Computed values

formula  case  functional  remark  ⁶⁷Zn NMR quadrupolar coupling parameter C_Q [MHz]
low-density non-crystalline InGaZnO₄ (mass density 4.75 g/cm³)  Zn atom (bonded to 4 O; 3.79 Å from the defect) at an O vacancy holding one H (charge -1; as H on metal; the missing O was bonded to 1 In, 1 Ga and 1 Zn; nearest metals Zn at 1.6 Å, Ga at 2.0 Å, In at 2.5 Å, Ga at 3.2 Å and Zn at 3.7 Å)  LAK on r²SCAN geometries  such values missed their lab check; a learned potential made the glass; metals trap two of the electrons, and in HSE06 such forms are almost never as stable as charge +1  -10.6